First-principles data

* monoclinic ZrO2 [P21/c], La on Zr's site next to Ti on Zr's site, charge -2, spin 1/2, about C1 symmetry, nucleus: O with 1 Ti at 1.92 Å, 1 Zr at 2.05 Å and 1 La at 2.27 Å, 1.92 Å from the atom with the most spin: r2SCAN on HSE06 geometries quadrupole coupling eQVzz/h of ¹⁷O 2.17 MHz, net spin on the atom (in its Voronoi cell) 0.008 electrons
* monoclinic Ga2O3, Mg_{Ga}–Mg_{Ga} complex, charge +1, spin 3/2, on the Ga site with 6 O at a mean 2.00 Å and the Ga site with 6 O at a mean 2.00 Å, about C1 symmetry, nucleus: O with 2 Ga at 1.91 to 2.12 Å and 1 Mg at 2.15 Å, with the most spin: r2SCAN on HSE06 geometries quadrupole coupling eQVzz/h of ¹⁷O -11.9 MHz, net spin on the atom (in its Voronoi cell) 0.771 electrons
* monoclinic HfO2, Y_{Hf}–Sn_{Hf} complex, charge 0, spin 1/2, about C1 symmetry, nucleus: O with 3 Hf at 2.16 to 2.20 Å and 1 O at 2.23 Å, with the most spin: r2SCAN on HSE06 geometries quadrupole coupling eQVzz/h of ¹⁷O -8.63 MHz, net spin on the atom (in its Voronoi cell) 0.543 electrons
* ordered Hf0.5Zr0.5O2 [Pc], V_{O}–Y_{Zr} complex, polar orthorhombic phase, Hf and Zr in alternate (001) planes, charge 0, spin 1/2, on the O site with 1 Hf and 2 Zr at a mean 2.11 Å, about C1 symmetry, nucleus: O with 2 Zr at 2.10 to 2.36 Å and 2 Hf at 2.17 to 2.20 Å, 2.2 Å from the atom with the most spin: HSE (remark: the sign means little, as η is near 1) quadrupole coupling eQVzz/h of ¹⁷O -0.85 MHz, field-gradient asymmetry η 0.92